DFT results

O vacancy with added H near the interface of orthorhombic Hf0.5Zr0.5O2(100) on amorphous SiO2, in o-Hf₀.₅Zr₀.₅O₂, 0.7 Å away from interface 1 by HISS (remark: one site in one model; a metastable level in HSE06; the passivant doesn't stay bonded at the defect; includes a wider rearrangement of the stack; its depth differs with its charge; the same calculation in HSE06 missed its lab check) -> E(+3/+2) − Ev, orthorhombic Hf₀.₅Zr₀.₅O₂ 5.71 eV